Calculated properties

ZB gallium arsenide, zinc–hydrogen defect pair (Zn_Ga–Hᵢ), charge 0, C3v symmetry by HSE06 at r2SCAN's lattice -> d(H–As) at the defect (64-atom host supercell, 1 k-point) 1.511 Å